Simulation summary

compound & symmetry & system & functional & remark & E$_{b}$(solute–vacancy), with E$_{b}$ > 0 for attraction [eV] \\
\hline
Ti2N & P42/mnm & Rh migration by the vacancy mechanism, on Ti's site, paired with a vacancy of Ti & PBEsol on r²SCAN geometries & not checked against measurements & 0.55 \\
IrO$_{2}$ & P4$_{2}$/mnm, no. 136 & vacancy-mediated Pd diffusion, on the Ir sublattice, in a pair with one Ir vacancy & PBEsol on r²SCAN geometries & not checked against measurements; a structure wasn't relaxed in its final electronic state & 0.07 \\
Ta$_{2}$C & P$\bar{3}$m1, no. 164 & vacancy-mediated Zr diffusion, on the Ta sublattice, in a pair with one Ta vacancy & r²SCAN & not checked against measurements & 0.31 \\
RhAl & Pm$\bar{3}$m, no. 221 & vacancy-mediated In diffusion, on the Al sublattice, in a pair with one Al vacancy & optB86b-vdW on r²SCAN geometries & not checked against measurements & 0.17 \\